Formula & Space group & System & Functional & Remark & Fermi contact hyperfine parameter a of ¹¹⁵In [MHz] & b(¹¹⁵In) (A∥ = a + 2b) [MHz] \\
\hline
InGaZnO4 & P2/m & Mn on Ga's site, Ga and Zn ordered in rows, charge +2, spin 1, about Cs symmetry, nucleus: In with 6 O at 2.13 to 2.28 Å, 3.61 Å from the atom with the most spin, mean of 2 alike & DD-PBE0 on HSE06 geometries & the isotropic part lacks core polarization & 5.31 & 1.28 \\
cubic In2O3 & - & N_O-Si_In associate, charge +1, spin 1/2, on the In site with 6 O at a mean 2.19 Å, about C1 symmetry, nucleus: In with 5 O at 2.13 to 2.40 Å and 1 N at 2.14 Å, 2.14 Å from the atom with the most spin & PBEsol on HSE06 geometries & this charge is never the stable one; the isotropic part lacks core polarization & -197 & -3.20 \\